ordered Ge0.625Si0.375 (P3m1, no. 156), external pressure of 1 GPa by DFT (PBE) → cell length a 3.967 Å, c lattice constant 13.03 Å, density 4.184 g cm⁻³, mean NN distance 2.422 Å, shortest Ge–X distance (X in the first shell) 2.408 Å, longest Ge bond length in the first coordination shell 2.481 Å
S2 Se2 Sn1 Ta1 (C2/m, no. 12), with the lattice vectors of TaPtS2Se2 by DFT-LDA → electronic DOS in a window of about ±0.2 eV centered on the Fermi energy 0.334 states/eV per atom
K2CdSiSe4 (I-4), +1.5% uniaxial strain along [110], other dimensions held by HSEsol → computed minimum direct band gap 2.780 eV
Al1 In1 O3 (R-3c, no. 167) by r2SCAN meta-GGA → electron effective mass m* 0.31 mₑ
Hf2 N4 Ti1 V1 (P4mm, no. 99), uniaxially strained by -3.6% along [100] by r2SCAN meta-GGA (remark: doubtful) → strain energy 20.18 meV/atom
Co9 Mg5 P7 (P-6, no. 174), uniaxially strained by +1% along [0001] by DFT (PBE) → volume per atom 12.8 Å3/atom
Cu2OSe (R-3m) by SevenNet-l3i5 (machine-learned potential) → elastic stiffness constant C11 149.3 GPa, elastic stiffness constant C12 142.0 GPa, elastic stiffness constant C13 106.2 GPa, elastic stiffness constant C33 171.3 GPa, elastic stiffness constant C44 2.73 GPa
Co1 In3 Mn2 O9 (Cmc21, no. 36) by PBE+U → volume per atom 11.9 Å3/atom
Br1 I1 Ni1, ultrathin sheet, with the lattice vectors of NiClI by DFT (PBEsol) → largest atomic spin magnetic moment 1.216 μB
Co2 Ru1 Si6 (Immm, no. 71) by DFT (PBEsol) → enthalpy of formation -0.49 eV per atom
kochkarite (PbBi4Te7) (P-3m1, no. 164) by PBE+D3(BJ) → electron effective mass m* 0.11 mₑ; vs lab value: electron mass 0.29 m_e (298 K, effective carrier mass, strongly degenerate n-type, plasma-edge reflectivity)
C2 V1 W1 (Pmm2, no. 25), (100) plane strained biaxially by -0.75% by DFT (PBE) → volume per atom 9.8 Å3/atom